compound  space group  functional  calculated E_gap [eV]
NaSbSr  P-62m, no. 189  r2SCAN+rVV10  1.41